First-principles data

DFT (r2SCAN) run on triclinic Cr7Se9Cl3 (P1, #1) finished: maximum local moment m_max = 3.06 μ_B, energy advantage of parallel spin alignment over the best alternative arrangement = 5 meV per magnetic atom
DFT (r2SCAN) run on monoclinic SrHg(CO3)2 (P21/c, #14) finished: cell volume per atom = 14 Å³ per atom
DFT (PBE) run on Ba(IO3)2 (R3) finished: E_f = -1.0 eV/atom; vs experiment: Ba(IO3)2 (C2/c): formation enthalpy = -997.5 kJ/mol (298 K)
r2SCAN+rVV10 run on LiBeN (R3m) finished: mass density = 2.06 g/cm3, E_coh = 4.42 eV/atom
vdW-DF3-opt2 run on monoclinic TaOCl2 (tantalum oxide dichloride) (C2/m, #12) finished: magnetization M = 0.0 μB/atom
hybrid DFT (HSE06) run on rhombohedral AgAuF6 (R-3m, #166) finished: calculated lowest direct bandgap = 2.62 eV
hybrid DFT (HSE06) run on tetragonal Rb2(N3)Br (P4/mbm, #127) finished: calculated lowest direct bandgap = 5.23 eV
DFT (r2SCAN) run on MgSO4 (Cmcm) finished: mass density = 3.02 g/cm3, energy relative to the most stable decomposition products = -79 meV atom⁻¹, E_coh = 4.79 eV/atom; vs experiment: density = 2.93 g/cm³; MgSO4 (phase not stated): cohesive energy = 2708.1 kJ/mol, or 4.6779 eV per atom (298.15 K, atomisation enthalpy at 298 K)
a learned potential, on a structure that the potential relaxed and DFT didn't run on hexagonal CaCo3Ni2 (P6/mmm, #191) finished: MLIP-relaxed volume (no DFT relaxation) = 13.87 Å³ per atom, formation energy from a machine-learning potential on its own relaxed structure without DFT relaxation = 0.041 eV/atom, MLIP energy above competing phases (MLIP-relaxed structure, no DFT relaxation) = 110 meV atom⁻¹
r2SCAN+rVV10 run on monoclinic ordered AuI0.75Br0.25 (Cm, #8) finished: E_f = 0.0 eV/atom
DFT (r2SCAN) run on tetragonal CaLaCuO4 (I4mm, #107), no spin finished: E_f = -2.5 eV/atom
DFT (PBE) run on dolomite-type barium titanium borate (R-3, #148) finished: magnetization M = 0.0 μB/atom